Calculated properties

orthorhombic TaW in No. 65, (001) in-plane biaxial strain of -1.2% | rev-vdW-DF2 | calculated band gap: 0.00 eV
NbMo3 in Pm-3n | r²SCAN | density of electronic states g(E) within roughly 0.2 eV on either side of the Fermi level: 0.681 states/eV per atom